| Formula | Symmetry | Case | Functional | Remark | Effective activation energy for diffusion via Ca vacancies along the b axis at 300 °C (formation + migration) [eV] |
|---|---|---|---|---|---|
| orthorhombic calcium monosilicide (CaSi) | Cmcm, #63 | 0.2 at.% excess Ca | PBEsol + dilute-defect thermodynamics | the same calculation in r2SCAN missed its lab check on diffusion in compounds | 4.11 |